Computed values

## MnFeSnSe3 (Cmcm)
r2SCAN+rVV10 results
ρ_calc: 5.98 g cm⁻³
formation energy with respect to competing phases: 121 meV per atom
cohesive energy per atom: 3.80 eV/atom
DOS(EF): 0.10 per eV per atom

## Ni2Pd3 (P4/nmm)
r²SCAN results
ρ_calc: 10.89 g cm⁻³
formation energy with respect to competing phases: 11 meV per atom
cohesive energy per atom: 4.33 eV/atom
DOS(EF): 0.77 per eV per atom

## Cr2CAs (P63/mmc)
r²SCAN results
ρ_calc: 6.64 g cm⁻³
formation energy with respect to competing phases: 71 meV per atom
cohesive energy per atom: 4.50 eV/atom
DOS(EF): 0.41 per eV per atom

## SrYSnSb3 (P-3m1)
r2SCAN+rVV10 results
ρ_calc: 5.75 g cm⁻³
formation energy with respect to competing phases: 29 meV per atom
cohesive energy per atom: 3.88 eV/atom
DOS(EF): 0.21 per eV per atom

## Ag2GeRuSiS5 (Cc), spin-paired calculation
r2SCAN+rVV10 results
ρ_calc: 5.27 g cm⁻³
cohesive energy per atom: 4.04 eV/atom

## TiInC (Cmcm)
r²SCAN results
ρ_calc: 6.26 g cm⁻³
formation energy with respect to competing phases: 212 meV per atom
cohesive energy per atom: 5.34 eV/atom
DOS(EF): 0.31 per eV per atom

## FeSc2TaS6 (P3m1)
r2SCAN+rVV10 results
ρ_calc: 4.26 g cm⁻³
formation energy with respect to competing phases: 81 meV per atom
cohesive energy per atom: 5.53 eV/atom
DOS(EF): 0.38 per eV per atom

## MnCo2Ir (P4/mmm)
r²SCAN results
ρ_calc: 12.20 g cm⁻³
formation energy with respect to competing phases: 79 meV per atom
cohesive energy per atom: 5.11 eV/atom
DOS(EF): 0.85 per eV per atom

## MgSc2S4 (C2/m)
r²SCAN results
ρ_calc: 2.79 g cm⁻³
cohesive energy per atom: 5.13 eV/atom

## CaPd5C3 (P-3)
r²SCAN results
ρ_calc: 8.13 g cm⁻³
formation energy with respect to competing phases: 63 meV per atom
cohesive energy per atom: 5.24 eV/atom
DOS(EF): 0.60 per eV per atom

## ordered CdCr2Te0.5S3.5 (R3m)
r²SCAN results
ρ_calc: 4.57 g cm⁻³
formation energy with respect to competing phases: 43 meV per atom
cohesive energy per atom: 3.71 eV/atom

## Ti2VTeSe4 (P3)
r2SCAN+rVV10 results
ρ_calc: 5.62 g cm⁻³
formation energy with respect to competing phases: 17 meV per atom
cohesive energy per atom: 4.67 eV/atom
DOS(EF): 0.35 per eV per atom

## MoSi2O7 (P21)
r2SCAN+rVV10 results
ρ_calc: 3.41 g cm⁻³
formation energy with respect to competing phases: 29 meV per atom
cohesive energy per atom: 6.20 eV/atom

## LiCrHB2O6 (C2/c)
r2SCAN+U results
ρ_calc: 3.65 g cm⁻³
formation energy with respect to competing phases: 126 meV per atom

## La2Mg3N4 (P3m1)
r²SCAN results
ρ_calc: 4.89 g cm⁻³
formation energy with respect to competing phases: 90 meV per atom
cohesive energy per atom: 4.67 eV/atom

## Sr2ZnO2(SeO4) (Pca21)
r²SCAN results
ρ_calc: 4.54 g cm⁻³
formation energy with respect to competing phases: 21 meV per atom
cohesive energy per atom: 4.49 eV/atom